Calculations on Ag at the coincidence interface of Ir(111) with cubic (3C) SiC(111) terminated by Si (on the highest-compression Ir site, 1 solute per 0.77 nm², 4:3 surface-cell ratio, 30° in-plane rotation, SiC under 1.9% and 1.9% strain) with DFT-r2SCAN (remark: not checked against measurements; an idealized interface, with no sites tried inside the SiC) yield a segregation energy from a substitutional site in bulk Ir (negative if bound) of 0.00 eV.
With DFT-PBEsol, we obtain for Zn at the fcc Ir Σ5 (310)[001] symmetric tilt GB (solute concentration at the boundary of 1 atom/0.94 nm²) (remark: the same calculation in r2SCAN missed its lab check) a segregation energy from a substitutional site in bulk Ir (negative if bound) (most stable site) of -0.36 eV.